Calculated properties

The reaction O-Si(nPr)(OMe)2* + H2O → O-Si(nPr)(OH)(OMe)* + MeOH (co-reactant's ligand exchange; following O-H* + Si(nPr)(OMe)3 → O-Si(nPr)(OMe)2* + MeOH; the grafted Si is bonded to one O of the surface) on amorphous SiO2 with 4.1 OH per nm² (1.45 nm² cell) was studied in RPBE//r2SCAN+rVV10 (remark: r2SCAN+rVV10 missed its lab check on barriers; one patch of a glass that a learned potential made), where its E_a (relative to the adsorbed state) equals 1.29 eV, its ΔE‡ measured from the infinitely separated reactants equals 1.34 eV, its ΔE‡_rev (adsorbed products) equals 1.18 eV and its overall energy barrier including desorption (largest rise from any state to a later one) equals 1.34 eV. The reaction Ru(dmbd)(CO)3 → Ru(dmbd)(CO)2* + CO (Ru(dmbd)(CO)3 = tricarbonyl(2,3-dimethylbutadiene)ruthenium) on Cl-passivated Si(100)-2×1 with each dimer atom bonded to one Cl (1.18 nm² cell) was studied in r2SCAN+rVV10 (remark: this method missed its lab check on barriers; the saddle may be that of another motion), where its activation energy E_a referenced to the adsorbed state equals 1.84 eV and its transition-state level, with the zero of energy at the separated reactants equals 1.31 eV.